Simulation summary

[transition-state theory on r²SCAN+rVV10 (no better than guessing on published processes)] bare C54-TiSi2(001) versus amorphous SiO2 with 4.1 OH per nm², initial uptake of tricarbonyl(trimethylenemethane)ruthenium after the inhibitor butylphosphonic acid (100 Pa; a full layer wherever it stays), precursor at 10 Pa (remark: this method missed its lab check on sticking probabilities; first steps on ideal surfaces, not a film's selectivity; one patch of a glass that a learned potential made; the reference surface relaxed to a lower form; the slab has a lower form; this approach missed its lab check on selectivity; uptake on SiO2 may be too high; uptake on TiSi2(001) may be too low): log10 of the uptake rate on TiSi2(001) over that on SiO2 at 150 °C = -4.8, log10 of the uptake rate on TiSi2(001) over that on SiO2 at 250 °C = -4.0, log10 of the uptake rate on TiSi2(001) over that on SiO2 at 350 °C = -3.4